DFT results

Formula, Symmetry, System, Method, E_f (BEEF-vdW) [eV per atom], σ(ΔEf) over the BEEF-vdW ensemble [eV per atom]
NaPd2In, #139, compare: elements, BEEF-vdW, -0.377, 0.085